Calculated properties

Sr-substituted polar orthorhombic Hf0.5Zr0.5O2 with Sr on 6.25% of cation sites and 3.12% of the O sites vacant to compensate it, -2% biaxial strain relative to the polar phase's (001) plane, lowest-energy orientation for this phase, one Hf15Zr15Sr2O62 SQS cell | r²SCAN+rVV10 | effective number of nearest neighbors of O 3.3 | d_mean(O), bond length 2.131 angstrom
Tm-substituted polar orthorhombic Hf0.5Zr0.5O2 with Tm on 12.5% of cation sites and 3.12% of the O sites vacant to compensate it, σ = 0, single SQS configuration, Hf14Zr14Tm4O62 | r²SCAN+rVV10 | effective number of nearest neighbors of O 3.4 | d_mean(O), bond length 2.143 angstrom
antipolar orthorhombic (Pbca) HfO2 co-doped with 6.25 cat.% Al and 6.25 cat.% Nb, 0% biaxial strain relative to the polar phase's (001) plane, lowest-energy orientation for this phase, one Hf28Al2Nb2O64 SQS cell | r²SCAN+rVV10 | effective number of nearest neighbors of O 3.4 | d_mean(O), bond length 2.117 angstrom
antipolar orthorhombic (Pbca) Hf0.5Zr0.5O2 with Ti on 12.5% of the cation sites, clamped to the polar phase's (001) plane at -2% biaxial strain, in its own lowest orientation, one quasi-random Hf14Zr14Ti4O64 cell | r²SCAN+rVV10 | effective number of nearest neighbors of O 3.4 | d_mean(O), bond length 2.119 angstrom
HfO2, tetragonal, S.G. P42/nmc, cation sites 3.12% Ba and 3.12% W, σ = 0, single SQS configuration, Hf30BaWO64 | r²SCAN+rVV10 (remark: the tetragonal cell is distorted, and is tetragonal only on average) | effective number of nearest neighbors of O 3.2 | d_mean(O), bond length 2.121 angstrom
HfO2, tetragonal, S.G. P42/nmc, cation sites 3.12% Si and 3.12% Ce, σ = 0, single SQS configuration, Hf30SiCeO64 | r²SCAN+rVV10 (remark: the tetragonal cell is distorted, and is tetragonal only on average) | effective number of nearest neighbors of O 3.2 | d_mean(O), bond length 2.102 angstrom